- Mn3InAl5 (Cmcm): r²SCAN volume 16.7 Å³/atom
- NiCo3S4 (C2/m): r²SCAN+rVV10 volume 13.8 Å³/atom
- PtIn2GeS5 (P-1): r²SCAN+rVV10 volume 21.1 Å³/atom
- Au2GeMoO6 (P4/nmm): r²SCAN volume 15.4 Å³/atom
- LiFeSe2 (P3m1): r²SCAN+rVV10 volume 22.8 Å³/atom
- Cs4(CN)I3 (R3m): r²SCAN volume 42.2 Å³/atom
- Nd2Fe3CoSi4 (C222): r²SCAN volume 16.2 Å³/atom
- Cs4PtAu2 (Pnma): r²SCAN volume 42.5 Å³/atom
- Cu4Si3 (R-3m): r²SCAN volume 14.3 Å³/atom
- ZrTi2C (P3m1): r²SCAN volume 15.8 Å³/atom
- MnSi2Bi (Cmcm): r²SCAN+rVV10 volume 17.9 Å³/atom
- Y2Co12P7 (P-6): r²SCAN volume 11.9 Å³/atom